First-principles data

ωB97M-V/SMD//B3LYP-D4 predicts that the second intermediate in the aqueous cleavage of the V-O bond of VO(OH)2-OVO(OH)2 (a cluster model of V2O5) by F⁻ (3 further explicit waters, etchant at 1 mol/L, a path on which the metal first binds the new group; at this point: with the bond whole and a new group other than water on the metal) has a Wiberg bond order between the central V and the leaving O of 0.58, a partial charge on the central V from IAO population analysis of 1.48 e, a net atomic charge of the leaving O from IAO population analysis of -0.80 e and a Wiberg bond index of the newly formed V–F bond of 0.65.
ωB97M-V/SMD//B3LYP-D4 gives the second transition state in the aqueous cleavage of the V-O bond of VO(OH)2-OVO(OH)2 (a cluster model of V2O5) by H2O2 (keeping its O-O bond) (3 further explicit waters, etchant at 1 mol/L, a path on which the metal first binds the new group; at this point: H transfer) a Wiberg bond order between the central V and the leaving O of 0.47, a partial charge on the central V from IAO population analysis of 1.41 e and a net atomic charge of the leaving O from IAO population analysis of -0.76 e.
ωB97M-V/SMD//B3LYP-D4 predicts that the second transition state in the aqueous cleavage of the V-O bond of VO(OH)2-OVO(OH)2 (a cluster model of V2O5) by HF with H3O⁺ (3 further explicit waters, etchant at 1 mol/L, its parts already together, a path on which the metal first binds the new group; at this point: H transfer) has a Wiberg bond order between the central V and the leaving O of 0.38, a partial charge on the central V from IAO population analysis of 1.48 e and a net atomic charge of the leaving O from IAO population analysis of -0.75 e.